{"compound": "cuprous oxide (Cu2O)", "space_group": "Fd-3m", "method": "SevenNet-0 (machine-learned potential)", "energy relative to the Pn-3m structure [meV/atom]": 181.2}